{"compound": "(110) chalcopyrite zinc tin phosphide surface", "system": "thickness t = 6.0 Å", "method": "PBEsol+D3", "remark": "doubtful: it includes the strain energy of another functional's geometry", "surface energy [J m-2]": 1.05}